When BeNF7 (Cmc21, #36) is calculated with BSE on r2SCAN, the linear dichroism of the Be K edge is 14.300 Mb and the depth of the Be K edge's first peak under the conduction band by the Bethe-Salpeter equation is -3.8 eV.